Computed values

According to r2SCAN meta-GGA, a Si dangling bond (backed by two Si and one Ge, a model of the Pb1 centre) near the interface of SiO2 on Si0.5Ge0.5(001) with the in-plane lattice parameter of the Si0.5Ge0.5 fixed to that of Si (1.0 Å into the Si0.5Ge0.5 from interface 1, total charge 0, reaction: Si• + HF → Si-F + H) (remark: one path at one site in one model; a route with other bond changes is lower; the released atom ends up bonded, not free; not checked against measurements) has an energy of the transition state relative to the neutral dangling bond alone and HF in the gas of 1.49 eV.
At the HSE06 hybrid DFT level, a Ga dangling bond (backed by three N) near the interface of Si3N4 on the polar faces of GaN (0.6 Å into the GaN from interface 1, the Ga face, (0001), of GaN against Si3N4, total charge 0, reaction: Ga• + HF → Ga-F + H) (remark: one path at one site in one model; the released atom ends up bonded, not free; an end point may not be fully relaxed; more than one step, with one saddle converged; not checked against measurements) shows an energy of the transition state relative to the neutral dangling bond alone and HF in the gas of 0.89 eV.